Calculated properties

| Crystal | Space group | System | Method | Result | expt. |
|---|---|---|---|---|---|
| pyrite cobalt disulfide | - | pressurized to 4.5 GPa | PBEsol | a 5.333 Å; calculated density 5.390 g/cm³; nearest-neighbor distance averaged over all atoms 2.218 Å; shortest Co–neighbor distance in the first coordination shell 2.218 Å; largest Co–ligand distance in the first coordination shell 2.218 Å; volume strain εV -3.552 % | CoS2 (Pa-3) at ambient pressure: a = 5.535 Å, density = 4.732 g/cm³ |
| cubic PdPtMg2 | Fm-3m | under uniaxial strain of -1% in the [111] direction | r²SCAN | a 6.273 Å; calculated density 9.420 g/cm³; nearest-neighbor distance averaged over all atoms 2.694 Å; shortest Pt–neighbor distance in the first coordination shell 2.695 Å; largest Pt–ligand distance in the first coordination shell 2.724 Å; ⟨ε⊥⟩ 0.238 % | - |